Computed values

Q: What does DFT-LDA give for W/N co-substituted anatase TiO2 with 1 W on the Ti sublattice and 2 N on the O sublattice per 8 f.u. (most stable configuration found, fully relaxed cell, monoclinic Cm, parent anatase axes with a ≤ b, monodomain, constant strain, T = 0 K) (remark: the same calculation in r2SCAN+rVV10 missed its lab check)?
A: The minimum eigenvalue of the total (electronic + ionic) dielectric tensor is 26.4, the median eigenvalue of the static permittivity tensor ε_s is 48.0 and the max. principal static k-value is 55.1.

Task: estimate the r2SCAN ΔSCF on r2SCAN+rVV10 geometries result for an Al atom (in AlCl2; bonded to 2 Cl, and to 2 O of the surface) of the adsorbed product of the step O-H* + AlCl3 → O-AlCl2* + HCl on low-cristobalite SiO2 (101) facet terminated by single silanols at 4.9/nm² (areal coverage of 0.61 per square nanometer) (remark: not checked against measurements; the product may have lower forms).
Answer: ΔBE(Al 2p3/2) vs. gas-phase AlCl3 (reference Al bonded to 3 Cl) -1.62 eV, initial-state Al 2p3/2 chemical shift referenced to Al bonded to 3 Cl atoms in the free AlCl3 molecule -1.01 eV and core-hole screening part of the Al 2p3/2 CLS relative to Al coordinated to 3 Cl in an isolated AlCl3 molecule -0.61 eV

Q: What does a collision-limit estimate on r2SCAN-D4//PBE0-D3(BJ) give for the gas-phase reaction GaMe3 → GaMe2 + Me (remark: not checked against measurements)?
A: The upper bound on log10(k∞/s⁻¹) at 200 °C is -14.1, the upper bound on log10(k∞/s⁻¹) at 300 °C is -8.4 and the upper bound on log10(k∞/s⁻¹) at 400 °C is -4.5.

Q: What does ωB97M-V//ωB97X-D3(BJ) give for the gas-phase dissociation Pt(CO)2(CNMe) → Pt(CO)(CNMe) + CO (CNMe: methyl isocyanide) (remark: not checked against measurements)?
A: The 0 K bond dissociation energy is 0.79 eV.

Q: What does ωB97X-D3(BJ) give for the product complex of the gas-phase reaction HCl + Si(OH)3(Si(OH)3) → SiH(OH)3 + SiCl(OH)3 (singlet; second reactant: a molecular model of an oxygen vacancy, which is an Si-Si bond; surface modeled: silica)?
A: The S − S(separated reactants) at 298 K and 1 bar is -136.2 J/(mol K) and the q_Hirshfeld (first reactant fragment) is -0.23 e.

Task: estimate the r2SCAN + Boltzmann transport with a constant mean free path result for HfAu (space group P4/nmm, #129) (relaxed using the r2SCAN functional) (remark: this method missed its lab check).
Answer: effective carrier density derived from the magnitude of the averaged Hall coefficient at 295 K 9.53 ×10²² cm⁻³ and carrier Hall mobility normalised to a mean free path of 1 nm at 295 K 0.447 cm²/Vs

Q: What does vdW-DF2 give for RuCpEt(CO)2 adsorbed on bare Co(0001) (molecular adsorption, coverage 0.68 nm⁻²)?
A: The min. d(C–Co), adsorbate C to surface Co is 1.90 Å.

Task: estimate the rev-vdW-DF2 result for the reaction MoI2* → MoI* + I* on Mo(111).
Answer: molybdenum-iodine distance in the activated complex (bond being broken) 4.33 Å, absolute value of the transition-state imaginary frequency, frozen slab 34 1/cm, total net Bader charge of the adsorbed species in the TS geometry -0.91 e and ZPE correction to E_a,fwd -0.01 eV

Task: estimate the CCSD(T)//ωB97X-D3(BJ) result for gaseous BeI (name: beryllium monoiodide) (remark: not checked against measurements).
Answer: vertical ionization potential 8.31 eV, adiabatic ionization energy 8.25 eV, vertical electron affinity EA_v 1.24 eV, adiabatic electron affinity (AEA) 1.47 eV and vertical detachment energy (VDE) of the anion 1.76 eV

Q: What does HSE06-D3(BJ)//r2SCAN+rVV10 give for the reaction Al(CH3)* + F* + Al(CH3)3(g) → Al(CH3)2* + AlF(CH3)2(g) at a top Al atom (originally bonded to 5 F) on α-AlF3(01-12) at its fivefold-coordinated site (in-plane supercell area: 1.92 nm2) (remark: not checked against measurements; a state may be metastable)?
A: The energy change on ligand uptake is 0.97 eV.

Task: estimate the r2SCAN ΔSCF on r2SCAN+rVV10 geometries result for a surface N atom (bonded to 2 Si, and to Zr of the adsorbate; 1.4 Å below the adsorbate-free surface's top heavy atom) beside the adsorbed product of the step N-H* + ZrCl4 → N-ZrCl3* + HCl on NH2/NH-terminated β-Si3N4(0001) with 6.0 NH2 nm⁻² and 6.0 NH nm⁻² (areal coverage of 0.67 per square nanometer) (remark: its lab check passed, but had no case like this; the product may have lower forms).
Answer: N 1s BE (vs. E_vac of the adsorbate-free surface, one-point calibration to experiment) 399.91 eV, XPS chemical shift of N 1s from the substrate component -0.51 eV, initial-state N 1s chemical shift referenced to the substrate signal -0.25 eV and final-state (screening) contribution to the N 1s binding energy shift from the substrate line -0.26 eV

Task: estimate the optB88-vdW//rev-vdW-DF2 result for CH3OH adsorbed on Ru(0001) (remark: the same calculation in rev-vdW-DF2 missed its lab check on binding energies).
Answer: harmonic Gibbs free energy of adsorption at 10 Pa and 200 °C 0.40 eV, harmonic Gibbs free energy of adsorption at 10 Pa and 300 °C 0.63 eV and harmonic Gibbs free energy of adsorption at 10 Pa and 400 °C 0.86 eV

Q: What does a mean-field microkinetic model on rev-vdW-DF2 (worse than guessing on published processes) give for thermal ALD, film: TaSi2, starting surface: TaSi2(10-12), Si-terminated, pulse sequence: TaBr5, Si3H8 (doses: 10 Pa for 2 s then 100 Pa for 10 s, with 5 s purges) (remark: this model missed its lab check; some by-products' volatility is assumed; saturation is unsure, as dense layers rebuild the surface; self-limited growth; the amount may depend on the film's assumed reach)?
A: The net GPC (Si, 400 °C) is 2.4 atoms/nm² and the net GPC (Ta, 400 °C) is 1.2 atoms/nm².

Task: estimate the RPBE result for interstitial H in NiAl (space group Pm-3m) (remark: not checked against measurements).
Answer: defect formation energy relative to the lowest-energy H site at the Ni-rich limit where a native defect becomes spontaneous 0.00 eV, defect formation energy relative to the lowest-energy H site at the Al-rich limit where a native defect becomes spontaneous 0.33 eV and formation energy relative to the most stable H site, at the midpoint of the chemical potential range 0.00 eV

Task: estimate the RPBE result for a regular Zn–O bond near the a-SiO2/a-InGaZnO4 interface (model 2) (0.1 Å into the amorphous SiO2 from interface 1, total charge 0, reaction: Zn-O + HF → Zn-F + H-O) (remark: one path at one site in one model; may include a change elsewhere in the stack; not checked against measurements).
Answer: E_IS − E(site⁰) − E(HF, gas) 0.69 eV, saddle-point energy relative to the neutral site and HF at infinite separation 1.13 eV and E_FS relative to neutral site + HF(g) 0.18 eV

Q: What does CCSD(T)//ωB97X-D3(BJ) give for gaseous SiH2Cl (name: chlorosilyl radical)?
A: The adiabatic ionization energy is 7.85 eV and the adiabatic electron affinity (AEA) is 1.85 eV.